First-principles data

ωB97M-V//ωB97X-D3(BJ) gives the reaction NbO2F⁺(g) → NbO2(g) + F⁺(g) (remark: not checked against measurements) an energy of dissociation at 0 K of 12.85 eV. ωB97M-V//ωB97X-D3(BJ) gives the gas-phase dissociation Mo(NtBu)2Me⁻ → Mo(NtBu)Me + NtBu⁻ (remark: not checked against measurements; the double hybrid and the other functionals disagree; a ground state's spin is unsure) an energy of dissociation at 0 K of 5.63 eV. ωB97M-V//ωB97X-D3(BJ) predicts that CF3 elimination from gaseous SiH3(CF3)⁺ yielding SiH3⁺ (remark: not checked against measurements; the ion is at best metastable) has an energy of dissociation at 0 K of 0.87 eV. ωB97M-V//ωB97X-D3(BJ) predicts that the gas-phase dissociation 1-C4F8⁺ → CF2CFCF2 + CF3⁺ (parent molecule: octafluoro-1-butene) (remark: not checked against measurements) has an energy of dissociation at 0 K of 2.42 eV. ωB97M-V//ωB97X-D3(BJ) predicts that the gas-phase dissociation GaH(NMe2)2⁺ → Ga(NMe2)2 + H⁺ (remark: not checked against measurements) has an energy of dissociation at 0 K of 9.48 eV. ωB97M-V//ωB97X-D3(BJ) gives the gas-phase reaction MoO(NH2)2⁻ → MoO(NH2)⁻ + NH2 (remark: not checked against measurements) an energy of dissociation at 0 K of 3.67 eV. ωB97M-V//ωB97X-D3(BJ) predicts that the gas-phase dissociation InMe2(iPr)⁺ → InMe2⁺ + iPr (remark: not checked against measurements) has an energy of dissociation at 0 K of 0.86 eV. ωB97M-V//ωB97X-D3(BJ) predicts that the gas-phase dissociation TiCl(NMe2)2⁺ → TiCl(NMe2) + NMe2⁺ (remark: not checked against measurements; a ground state's spin is unsure; the ion is taken intact, though it has a lower isomer) has an energy of dissociation at 0 K of 5.62 eV.